DFT results

r²SCAN run on InGaZnO4 in the amorphous phase, H atom (of a hydroxyl; nearest O at 0.972 and 2.23 Å; its O has Zn at 1.99 Å (which has 4 O), Zn at 2.00 Å (4 O), In at 2.32 Å (4 O)) at interstitial H (charge -1; as a hydroxyl; nearest metals Zn at 2.3 Å, Zn at 2.5 Å, Zn at 2.6 Å, In at 2.7 Å and Ga at 3.3 Å) (remark: such values missed their lab check, which had only other elements; a learned potential made the glass; it may ionize in a larger cell; metals trap two of the electrons, and in HSE06 such forms are almost never as stable as charge +1) finished: quadrupole coupling C_Q of ²H = 0.284 MHz, field-gradient asymmetry η = 0.03